When Ti$_4$AsPS$_4$ (P2/m) is calculated with LDA, the N(E) within ~0.4 eV of E$_F$ is 0.566 states/eV per atom.
When AgPtZr$_6$ (Pm$\bar{3}$) is calculated with MACE-MPA-0 (machine-learned potential) (remark: without LO-TO splitting), the highest Γ-point phonon frequency is 179 cm^-1.
We ran rev-vdW-DF2 on Hf$_6$C$_2$O (P$\bar{3}$1m) and found that its N(E) within ~0.4 eV of E$_F$ is 0.730 states/eV per atom.
When Al$_4$N$_3$P (Cm) is calculated with GGA-PBEsol, the enthalpy of formation is -0.97 eV per atom.
When CsNbO3 (R3m) is calculated with LDA (VWN), the theoretical E$_g$ is 3.34 eV.
We ran GGA-PBEsol on SrCaZrPbO6 (R3) and found that its enthalpy of formation is -2.57 eV per atom.
We ran r²SCAN on Pt5Al (P-62m) and found that its density is 18.45 g/cm^3, its nearest-neighbor distance averaged over all atoms is 2.768 Å, its length of lattice vector a is 4.801 Å, its unit-cell parameter c is 4.519 Å and its ⟨d$_{NN}$⟩ (Al site, 12-fold coordination) is 2.770 Å.
We ran HSE on FeNb$_5$ (P4/mmm) ((001) biaxial strain, ε = +0.8%) and found that its average volume per atom is 17.2 A^3/atom.
We ran r²SCAN on RbIF (I4/mmm) and found that its enthalpy of formation is -1.99 eV per atom.
When Ru$_2$MoW$_3$ (Cmmm) (constrained to the Nb$_3$MoRu$_2$ lattice) is calculated with HSE, the min. optical phonon freq. at Γ (imag. as negative) is -103.6 cm^-1.
We ran DD-r2SCANH on Al$_2$Se$_5$ (C2/m) (-1% uniaxial strain parallel to [010]) and found that its theoretical E$_g$ is 2.33 eV.
When Cd$_2$PbSe$_3$ (Imm2) (constrained to the PbCd$_2$S$_3$ lattice) is calculated with r²SCAN (remark: without LO-TO splitting), the highest Γ-point phonon frequency is 221 cm^-1.